{"compound": "magnesium fluorosilicate (MgSiF6)", "space_group": "Fm-3m", "method": "PBE0", "total magnetic moment per atom [μB per atom]": 0.0}
{"compound": "Be11SiB2C4", "space_group": "P3m1", "method": "r²SCAN+rVV10", "total magnetic moment per atom [μB per atom]": 0.0}
{"compound": "Ni3In7", "space_group": "Im-3m", "method": "DFT (r2SCAN)", "total magnetic moment per atom [μB per atom]": 0.0}
{"compound": "BaVO3", "space_group": "Pm-3m", "method": "DFT-PBE", "total magnetic moment per atom [μB per atom]": 0.0}
{"compound": "CdKAs", "space_group": "P4/nmm", "method": "HSEsol", "total magnetic moment per atom [μB per atom]": 0.0}
{"compound": "α-SnO", "space_group": "P4/nmm", "method": "r²SCAN+U", "total magnetic moment per atom [μB per atom]": 0.0}
{"compound": "Sc2Ni2Ga", "space_group": "Immm", "method": "DFT (r2SCAN)", "total magnetic moment per atom [μB per atom]": 0.0}
{"compound": "ScICl", "space_group": "C2/m", "method": "r²SCAN+rVV10", "total magnetic moment per atom [μB per atom]": 0.0}